monoclinic MnGe2O6 (No. 15) / r2SCAN+U / mean Mn spin moment together with the spin it induces in its surroundings: 3 μ_B
orthorhombic MoFeBa2O6 (No. 71) / r2SCAN+U / mean Fe spin moment together with the spin it induces in its surroundings: 4 μ_B
monoclinic RuNaO2F2 (No. 14) / r²SCAN / mean Ru spin moment together with the spin it induces in its surroundings: 2.09 μ_B
monoclinic GdKGeS4 (No. 4) / r2SCAN+rVV10 / mean Gd spin moment together with the spin it induces in its surroundings: 7 μ_B
trigonal TaFe3Ba3Si2O14 (No. 150) / r2SCAN+U / mean Fe spin moment together with the spin it induces in its surroundings: 5 μ_B
trigonal NaMn(SCN)3·3H2O (No. 147) / r2SCAN+rVV10 / mean Mn spin moment together with the spin it induces in its surroundings: 5 μ_B
cubic MnZn3Se4 (No. 215) / r²SCAN / mean Mn spin moment together with the spin it induces in its surroundings: 5 μ_B
cubic ZnRbFr2F6 (No. 225) / r²SCAN / mean Zn spin moment together with the spin it induces in its surroundings: 1 μ_B
orthorhombic CuBaO2 (No. 63) / r²SCAN / mean Cu spin moment together with the spin it induces in its surroundings: 1 μ_B
Rb2HgNiF6 (Fm-3m) / r2SCAN+U / mean Ni spin moment together with the spin it induces in its surroundings: 2 μ_B
orthorhombic FeNiRb2S4 (No. 70) / r²SCAN / mean Ni spin moment together with the spin it induces in its surroundings: 1.7 μ_B / mean Fe spin moment together with the spin it induces in its surroundings: 3.69 μ_B
monoclinic BiGdO3 (No. 8) / r²SCAN / mean Gd spin moment together with the spin it induces in its surroundings: 7 μ_B
ZnNiPdF6 (P-31c) / r2SCAN+U / mean Ni spin moment together with the spin it induces in its surroundings: 2 μ_B / mean Pd spin moment together with the spin it induces in its surroundings: 2 μ_B
rhombohedral PtZnSr2O6 (No. 148) / r²SCAN / mean Pt spin moment together with the spin it induces in its surroundings: 1.99 μ_B
tetragonal MnVTiN (No. 107) / r²SCAN / mean V spin moment together with the spin it induces in its surroundings: 1.54 μ_B / mean Mn spin moment together with the spin it induces in its surroundings: 2.2 μ_B
triclinic CoLi2NaF6 (No. 1) / r2SCAN+U / mean Co spin moment together with the spin it induces in its surroundings: 4 μ_B
orthorhombic Sr6FeC2N7 (No. 18) / r²SCAN (remark: With all its spins parallel, the crystal lies 50 meV per spin above this order in r2SCAN, which is far more than in the model. So its spins don't follow the model, and none of these values can be relied on) / mean Fe spin moment together with the spin it induces in its surroundings: 2.99 μ_B
monoclinic C16H8MnN10O4 (No. 14) / r2SCAN+rVV10 / mean Mn spin moment together with the spin it induces in its surroundings: 5 μ_B
monoclinic CrCa2N2 (No. 12) / r²SCAN / mean Cr spin moment together with the spin it induces in its surroundings: 0.83 μ_B
CrSiF6·4H2O (P21/c) / r2SCAN+U+rVV10 / mean Cr spin moment together with the spin it induces in its surroundings: 4 μ_B
Na4Y3MoO8 (R-3m) / r2SCAN+U / mean Mo spin moment together with the spin it induces in its surroundings: 3 μ_B
tetragonal RuMnCr2 (No. 99) / r²SCAN (remark: may be wrong, to judge by measurements) / mean Mn spin moment together with the spin it induces in its surroundings: 3.88 μ_B
tetragonal TaPdF6 (No. 139) / r²SCAN / mean Pd spin moment together with the spin it induces in its surroundings: 1 μ_B
tetragonal MnRbCl2F (No. 123) / r2SCAN+U / mean Mn spin moment together with the spin it induces in its surroundings: 5 μ_B